Simulation summary

| crystal | system | functional | remark | result |
|---|---|---|---|---|
| bare C54-TiSi2(001) | reaction EtOH → OEt* + H* (by O-H scission; EtOH = ethanol), 1.57 nm² cell | rev-vdW-DF2//r2SCAN+rVV10 | not checked against measurements; other bonds change too; the slab has a lower form | reaction energy (from the separated reactants to the adsorbed products) -1.89 eV |
| clean Ru(0001) surface | reaction HfI4 → HfI3* + I* at a full inhibitor layer of (dimethylamino)trimethylsilane (bound by SiMe3(NMe2) → SiC5H14N* + ½ H2; 1.9 per nm²), 1.57 nm² of surface per supercell | r2SCAN+rVV10 | not checked against measurements; other bonds change too; the inhibitors move aside, over an unknown barrier | reaction energy (from the separated reactants to the adsorbed products) -3.80 eV |
| reaction Mo((CH3)3CN)2* → Mo(CH3C(CH2)(CH3)N)((CH3)3CN)* + H* on Mo(110) | - | optB88-vdW//rev-vdW-DF2 | this method puts whole depositions too far uphill; a ligand is bound by another atom than usual | reaction energy (each species adsorbed separately) -0.62 eV |
| reaction Al(CH3CH(CH2)CH3)(CH2CHCH2)* → Al(CH3CH(CH2)CH3)* + CH2CHCH2* on Al/Ni-terminated NiAl(110) | - | r2SCAN+rVV10//rev-vdW-DF2 | this method puts whole depositions too far uphill | reaction energy (each species adsorbed separately) -0.04 eV |
| surface reaction NbCl5* + H* → NbCl4* + HCl* on the Si-terminated NbSi2(10-12) surface | - | rev-vdW-DF2 | this method puts whole depositions too far uphill | reaction energy (each species adsorbed separately) 1.01 eV |
| amorphous MgSiO3 | reaction Si-O + HF → Si-F + H-O of one molecule with one Si-O bond, at one 1.64 Å bond picked for a low transition state, with the attacked Si bonded to 4 O, and the leaving O to 1 Si and 2 Mg at angles of 125° and 141° to the bond | PBE0-D3(BJ) on r2SCAN+rVV10 geometries | the same calculation in r2SCAN+rVV10 missed its lab check on reaction energies; a learned potential made the glass; other bonds change too; the search is unsure in glasses with a metal; the molecule splits at another bond first | reaction energy (from the free gas and the empty glass, negative if favourable) -1.03 eV |
| Si(100)-(2×1), with one H on each dimer atom | reaction Si-H* + Si3H8 → Si-SiH3* + SiH3(SiH3), 1.18 nm² cell | r2SCAN+rVV10 | not checked against measurements | reaction energy (from the separated reactants to the adsorbed products) -0.43 eV; reaction energy (from the separated reactants to the separated products) -0.23 eV; desorption energy of the gaseous product 0.20 eV |
| bond cleavage in SiCl2CH3* yielding CH3* and SiCl2* on a hexagonal MoSi2(10-11) surface terminated by Si atoms | - | rev-vdW-DF2 | not checked against measurements | reaction energy (each species adsorbed separately) -0.42 eV |
| elementary step CCHCHC(C)CHC* + * → CCHCHCCHC* + C* on Ir(111) | - | rev-vdW-DF2 | not checked against measurements | reaction energy (each species adsorbed separately) 0.07 eV |
| dried a-SiO2 with strained, exposed Si sites and 1.4 free OH/nm² | reaction SiH3Cl → SiH3* + Cl* (opening one of the surface's Si-O bonds), 1.45 nm² of surface per supercell | HSE06-D3(BJ)//r2SCAN+rVV10 | not checked against measurements; one patch of a glass that a learned potential made; the slab has a lower form | reaction energy (from the separated reactants to the adsorbed products) -1.42 eV |
| dissociation of adsorbed Al(N(CH3)2)2F into adsorbed Al(N(CH3)2)F and N(CH3)2 on Al-terminated Al3Ti(110) | - | r2SCAN+rVV10//rev-vdW-DF2 | this method puts whole depositions too far uphill | reaction energy (each species adsorbed separately) 0.20 eV |
| bare TiN(100) | reaction [C2H5O]* + HfCl4 → Cl* + [C2H5O]HfCl3 at a full inhibitor layer of ethanol (bound by EtOH → C2H5O* + ½ H2; 6.7 per nm²), 1.78 nm² cell | optB88-vdW//r2SCAN+rVV10 | not checked against measurements | reaction energy (from the separated reactants to the separated products) 0.29 eV |
| bare (10-10) surface of β-Si3N4 | etch step SOCl2(g) → Cl (on 1 Si) + SOCl (on 1 N), with the surface's N-Si parted (SOCl2 breaking its S-Cl bond), simulation box with 1.32 nm² in-plane area | RPBE//r2SCAN+rVV10 | not checked against measurements | reaction energy (from the separated reactants to the product) -2.79 eV |
| loss of one H atom from adsorbed CoH(PF3)4 to the Co/Si-terminated CoSi(100) surface, leaving Co(PF3)4* and H* | - | r2SCAN+rVV10//rev-vdW-DF2 | this method puts whole depositions too far uphill; the slab's lower magnetic state isn't used | reaction energy (each species adsorbed separately) -0.19 eV |
| loss of one H atom from adsorbed AlH2F to the W(110) surface, leaving AlHF* and H* | - | r2SCAN+rVV10//rev-vdW-DF2 | this method puts whole depositions too far uphill | reaction energy (each species adsorbed separately) -0.21 eV |
| the reaction NH3* → NH2* + H* on Rh(111) precovered with 3.0 CH2CHCH2 per nm² | 1.01 nm² cell | optB88-vdW//rev-vdW-DF2 | not checked against measurements | reaction energy (each species adsorbed separately) 0.07 eV |